DFT results

Compound & Symmetry & System & Theory & Result \\
\hline
Sr6YAl(BO3)6 & R-3 & electrons in the conduction band & HSE06 + spin-orbit coupling & Seebeck coefficient α for a doping density of 1e+18/cm³ at 600 K -495 μV/K; Seebeck coefficient α for a doping density of 1e+19/cm³ at 600 K -300 μV/K; Seebeck coefficient α for a doping density of 1e+20/cm³ at 600 K -126 μV/K \\
Pd5HgAs & P4/mmm & - & PBEsol + spin-orbit coupling & plasma frequency 5.0 eV; ⟨v_F²⟩^(1/2) 0.64 ×10⁶ m/s; spin-summed density of states at the Fermi energy 0.37 per eV per atom; Eliashberg coupling constant λ 0.19; electron-phonon coupling parameter for transport 0.20; median phonon energy weighted by α_tr²F(ω)/ω 13 meV \\